First-principles data

Q: What does r²SCAN give for PZT 50/50 (Pb₂ZrTiO₆) in P4/mmm?
A: The hole mass (harmonic mean over directions) is 0.471 m_e.

Q: What does vdW-DF give for TaNbMo₂Al₁₂ in Pmmm (-2.4% uniaxial strain along [100])?
A: The density of states within about 0.4 eV of the Fermi level is 0.350 states/eV per atom.